First-principles data

We ran r2SCAN + spin-orbit coupling on K2Mn(SeO3)2 (R-3m, #166) and found that its anisotropy constant K is 0.012 MJ/m³ and its magnetocrystalline anisotropy (MCA) is 0.013 meV per magnetic atom.
We ran r²SCAN on lanthanum ultraphosphate (LaP5O14) (P2_1/c, #14) (at 300 K) and found that its median MFP of heat-carrying phonons is 3.7 nm and its thermal-conductivity-weighted median phonon lifetime is 2.2 ps.
We ran r2SCAN+rVV10 with HSE06 band edges on a BiOF (001)/Cs2TeCl6 (100) junction (remark: this method missed its lab check) and found that its CBM of BiOF relative to Cs2TeCl6 is -0.70 eV.
When TaCoRu2 (P4/mmm) is calculated with r2SCAN + spin-orbit coupling, the anisotropy constant K is -1.32 MJ/m³ and the magnetocrystalline anisotropy (MCA) is -0.46 meV per magnetic atom.
We ran r2SCAN+rVV10 with HSE06 band edges on a vertical Bi2Te2S/MoSe2 heterostructure of monolayers and found that its CBM of Bi2Te2S relative to MoSe2 is -1.182 eV.
When Ba5P2O2 (Ima2, #46) is calculated with HSE06 + spin-orbit coupling, the intrinsic S at T = 900 K (DOS scattering model) is -1002 μV K⁻¹.
When RbLiHgS2 (I-4m2) is calculated with r2SCAN+rVV10, the V_zz at the Hg nucleus is 3.83 ×10²¹ V/m², the Hg-site field-gradient asymmetry parameter is 0.00, the unsigned quadrupole coupling constant (QCC) of Hg is 35.8 MHz and the highest pure quadrupole resonance frequency of mercury is 17.9 MHz.
When CaIrF6·2H2O (P21/c) is calculated with r²SCAN, the unsigned quadrupole coupling constant (QCC) of Ir is 851 MHz and the highest pure quadrupole resonance frequency of iridium is 425 MHz.
We ran r2SCAN+rVV10 on the Al (111)/valentinite-structured Sb2O3 (100) interface and found that its equilibrium interface separation d_eq is 3.00 angstrom.
When MgHg2Br6 (C2/m, #12) is calculated with r2SCAN+rVV10, the unsigned quadrupole coupling constant (QCC) of Hg is 353 MHz and the highest pure quadrupole resonance frequency of mercury is 178 MHz.
When the complex formed by an O vacancy defect and an O vacancy defect (Vac_O–Vac_O) in θ-aluminum(III) oxide (C2/m, #12) is calculated with r²SCAN, the (+2/0) charge transition level above the VBM is 2.56 eV and the (0/-1) charge transition level above the VBM is 5.47 eV.
When Tm on Nb's site in Nb2MoO8 (P1) (site 1a at 0.37 0.13 0.26, in the growth that favours it most) is calculated with r2SCAN with HSE06 band edges, the formation energy at the VBM for charge state +2 is 1.95 eV, the formation energy at the VBM for charge state +1 is 2.45 eV and the formation energy at the VBM for charge state -2 is 6.58 eV.